RPA@r²SCAN run on tetragonal InScN2 (space group P4/nmm, No. 129) finished: ΔHf = -0.97 eV per atom
r2SCAN meta-GGA run on orthorhombic Co2ZnMg2O5 (space group Imm2, No. 44) finished: maximum spin magnetic moment on a single atom = 2.505 μB
r2SCAN meta-GGA run on trigonal GaSb2BAs4 (space group P3m1, No. 156), on the lattice of GaAl2BAs4 (remark: without LO-TO splitting) finished: top zone-centre optical mode = 617 cm⁻¹
MS0 run on tetragonal Li5PS (space group P4/mmm, No. 123) finished: theoretical direct band gap = 2.955 eV
PET-OMAD-S (machine-learned potential) run on VIr (space group Pmma) finished: minimum optical phonon frequency ω_min at the Γ point (imaginary modes negative) = 81.21 cm⁻¹
PET-OMat-S (machine-learned potential) run on BaCa2Mg (space group Fm-3m) finished: ΔHf = 0.04 eV per atom
HSE06 hybrid DFT run on Ti6SnSb2 (space group P-62m) finished: theoretical band gap = 0.00 eV
mBEEF run on cubic SnCu2Zr (space group Fm-3m, No. 225) finished: ΔHf = -0.25 eV per atom
HISS run on ZrTi4VN6 (space group R3) finished: theoretical band gap = 0.00 eV
HSE06 hybrid DFT run on orthorhombic PtIr2Hf (space group Cmmm, No. 65) finished: density of electronic states g(E) within roughly 0.4 eV on either side of the Fermi level = 0.316 states/eV per atom, highest zone-center phonon frequency of the computed cell = 201.5 cm⁻¹
PET-OMAD-S (machine-learned potential) run on rhombohedral GeSi3 (space group R3m, No. 160), +0.8% biaxial strain in the (0001) plane finished: E(ε) − E(0) = 1.509 meV per atom, average in-plane normal stress (+ tensile, − compressive) = 1.449 GPa
HSE06 hybrid DFT run on orthorhombic Pb2MgS3 (space group Immm, No. 71) finished: ΔHf = -0.84 eV per atom